First-principles data

crystal & case & method & remark & Ru 3d5/2 BE (vs. E$_{F}$, one-point calibration to experiment) [eV] & ruthenium 3d5/2 core-electron binding energy shift (ΔCEBE) from the same level in the substrate [eV] \\
\hline
bare Ru(0001) & surface Ru atom (bonded to H and 9 Ru, and to C of the adsorbate; level with the adsorbate-free surface's top heavy atom) beside reacted EtI (split into C2H5 (on Ru) and I (on Ru)), coverage 0.99 per nm² & RPBE ΔSCF on r2SCAN+rVV10 geometries & its lab check passed, but had no case like this; other products may be lower & 279.79 & -0.21 \\